Computed values

formula; case; method; remark; result
vitreous GeSe2; reaction Ge-Se + HF → Ge-F + H-Se of one molecule with one Ge-Se bond, one typical bond, r = 2.37 Å, θ(Ge–Se–Ge) = 98°, nearest neighbors of attacked Ge: 4 Se, of leaving Se: 2 Ge; r2SCAN+rVV10; "this method missed its lab check on reaction energies; a learned potential made the glass"; "free energy of reaction (each gas at 1 bar, 25 °C) 0.54 eV; free energy of reaction (each gas at 1 bar, 400 °C) 1.05 eV; free energy of reaction (each gas at 1 bar, 900 °C) 1.70 eV"
quartz-type GeO2; H_i-N_O, global-minimum configuration found for each charge state; HSE06; "the supercell may bias an open shell's anisotropy; not checked against measurements"; "change in formation energy at a hydrostatic volume change of -1.5% (charge +1, Fermi level at the valence band top) 5 meV; change in formation energy at a hydrostatic volume change of +1.5% (charge +1, Fermi level at the valence band top) -5 meV; change in formation energy at -2% biaxial strain in the (001) plane (charge +1, Fermi level at the valence band top) 1 meV; change in formation energy at +2% biaxial strain in the (001) plane (charge +1, Fermi level at the valence band top) 16 meV; change in formation energy at -1% strain under uniaxial stress along [100] in the most favourable orientation (charge +1, Fermi level at the valence band top) -14 meV; change in formation energy at +1% strain under uniaxial stress along [100] in the most favourable orientation (charge +1, Fermi level at the valence band top) -12 meV"
TiN(111)/orthorhombic Hf0.5Zr0.5O2/TiN(111) stack with 5.6 additional O atoms per nm²; "added O atom (bonded to 2 Ti at 2.01 to 2.20 Å and 2 Zr at 2.18 to 2.28 Å; 1.5 Å into the orthorhombic Hf0.5Zr0.5O2 from the electrode's outer plane that the polarization points away from) at interstitial O (1.5 Å into the orthorhombic Hf0.5Zr0.5O2 from the electrode's outer plane that the polarization points away from) in a stack"; LAK ΔSCF on r2SCAN geometries; "atoms' shifts narrowly missed their lab check; one small model of the interface; the oxide has a head-to-head domain wall; includes a wider rearrangement of the stack; atoms move off their sites; the oxide's binding energies are probably too high"; core-level O 1s binding energy (from the Fermi level, calibrated to one measured line) 530.47 eV
the sublimation Li2(hmds)2(C4H10O)2(s) → Li2(hmds)2(C4H10O)2(g) (C4H10O has SMILES CCOCC); molecular crystal, space group P-4n2, 2 formula units per primitive cell; rev-vdW-DF2; "this method missed its lab check on differences between like compounds; probably too high, as the crystal has no thermal expansion or disorder; a very soft mode may overstate the entropy and pressure"; sublimation entropy at 298 K and 1 bar 257 J/(mol K)
inward diffusion of O at the Pd(111) surface; the most weakly bound atom of an adsorbed layer of 10.1 O atoms/nm² (6 per cell), with the others left on the surface, from its most stable site up to 2.15 Å deep to that 2.15 to 4.3 Å deep; rev-vdW-DF2; "not checked against measurements; a host atom moved far off its site; metastable, as a structure with a displaced host atom lies lower; the saddle leads to a state with another adatom moved; not the effective barrier, as the route passes a lower minimum that would trap the atom"; energy of the saddle point relative to the starting site (without zero-point energy) 1.39 eV
hydroxylated (0001) surface of wurtzite ZnO with 5.6 bridging OH groups per nm²; "Br atom (in Br3Sn; bonded to Sn, and to Zn of the surface; one of 2 alike) of the adsorbed product of the step O-H* + SnBr4 → O-SnBr3* + HBr, surface coverage 0.92 nm⁻²"; r2SCAN+rVV10; "the slab has an unscreened polarization field; the product may have lower forms"; "bond length Br-Sn 2.80 Å; bond length Br-Zn (to the surface) 2.64 Å; height above the adsorbate-free surface's top heavy atom 1.3 Å"
intermediate in the aqueous oxidation of the Si-H bond of Si(SiH3)2F-H (a cluster model of silicon) by H2O2 with NH3; "3 further explicit waters, etchant at 1 mol/L, its parts already together, multistep oxidation; at this point: adduct"; ωB97M-V/SMD//B3LYP-D4; -; "Si-H Wiberg bond order (bond to the leaving group) 0.90; intrinsic atomic orbital charge on the central Si 0.77 e; intrinsic atomic orbital charge on the leaving H -0.18 e; Si-O Wiberg bond order (new bond) 0.43"
(0001)-oriented wurtzite Al0.75Y0.25N between shorted (110)-oriented molybdenum electrodes; 8 cation planes thick, ordered alloy with zigzag chains of the rarer cation, bcc Mo strained to fit the film, single domain, at the interface that the polarization points toward; r2SCAN+rVV10; "not checked against measurements; the electrode is strained by up to 5.1%; an interface reacted; the film reconstructed here"; "areal density of contacts from the film's N to the electrode's Mo 5.4 per nm²; shortest length of contacts from the film's N to the electrode's Mo 2.11 Å; mean length of contacts from the film's N to the electrode's Mo 2.17 Å; areal density of contacts from the film's Al to the electrode's Mo 17.4 per nm²; shortest length of contacts from the film's Al to the electrode's Mo 2.70 Å; mean length of contacts from the film's Al to the electrode's Mo 2.90 Å"